{"compound": "WTaS2Se2", "system": "sheet", "method": "PW91", "remark": "doubtful", "work function [eV]": 5.6}
{"compound": "ReMoS4", "system": "sheet", "method": "rSCAN", "work function [eV]": 4.7}